DFT results

Within DFT-HSE06, MgRhZn (Pm) is found to have a heat of formation of -0.51 eV per atom.
ZnSnSb2 (I-42d) (-2% uniaxial strain along [110]) was studied in DFT-r2SCAN, where its atomic volume equals 31.2 Å³/atom.
Within TPSS, CaCuMgSi2 (I-4m2) is found to have an atomic volume of 18.5 Å³/atom.
Al$_{2}$O$_{3}$S$_{3}$Si$_{2}$ (P1) was studied in DFT-PBEsol, where its mean electronic dielectric constant ε$_{∞}$ equals 5.493 and its long-wavelength index of refraction (isotropic average) equals 2.344.
Within vdW-DF-cx, CuIrMg$_{4}$ (I422) (at 5 GPa) is found to have a lowest zone-center optical phonon frequency (negative if imaginary) of 125.6 cm^-1.
ordered MgSe$_{0.4}$Te$_{0.6}$ (I-4m2) was studied in DFT-HSE06, where its lowest zone-center optical phonon frequency (negative if imaginary) equals 42.03 cm^-1.
ordered Hg$_{0.2}$Zn$_{0.8}$S$_{0.2}$Te$_{0.8}$ (R3m) was studied in Stillinger-Weber (force field), where its elastic constant C$_{44}$ equals 20.51 GPa, its ν (Hill average) equals 0.340, its v$_{L}$ (polycrystal) equals 3.819 km s⁻¹, its S-wave velocity of the polycrystalline material equals 1.879 km s⁻¹ and its Debye temperature (elastic) equals 208.5 K.
Within DFT-r2SCAN, BaLaH5 (C2/c) is found to have a computed lowest direct bandgap of 2.458 eV.
F$_{2}$O$_{6}$P$_{2}$Te (P-3) was studied in rVV10, where its heat of formation equals -1.99 eV per atom.
C$_{4}$NbTi$_{3}$ (Pmmm) was studied in HISS, where its density of electronic states g(E) within roughly 0.2 eV on either side of the Fermi level equals 0.166 states/eV per atom.
Within r²SCAN+SOC, ordered Zr$_{0.5}$Ti$_{0.5}$V$_{5}$ (C2/m) is found to have a density of electronic states g(E) within roughly 0.4 eV on either side of the Fermi level of 1.571 states/eV per atom.
Within PET-MAD-S 1.6 (machine-learned potential), F$_{6}$SbTl (R-3) is found to have a heat of formation of -2.48 eV per atom.